Formula; Symmetry; Case; Functional; Result
InAsSe; Pnma; gap: HSE06, wavelength: 589, thickness: 500; r²SCAN with independent particles and HSE06's gap; "variation of the optical absorption onset with polarisation 0.48 eV; α(589 nm) 5.72 per μm; photovoltaic efficiency limit for an absorber thickness of 500 nm 30.1 %; IPA optical dielectric constant 8.74"
BaGa2GeSe6; P1; gap: HSE06, wavelength: 589, thickness: 500; r²SCAN with independent particles and HSE06's gap; "variation of the optical absorption onset with polarisation 0.20 eV; α(589 nm) 0.00 per μm; photovoltaic efficiency limit for an absorber thickness of 500 nm 5.1 %; IPA optical dielectric constant 6.39; Abbe number 8.9"
layered alpha-LiAlO2; -; gap: G0W0, wavelength: 150, thickness: 500; r²SCAN with independent particles and G0W0's gap; "variation of the optical absorption onset with polarisation 0.02 eV; α(150 nm) 0.00 per μm; photovoltaic efficiency limit for an absorber thickness of 500 nm 0.0 %; IPA optical dielectric constant 2.62; Abbe number 114.1"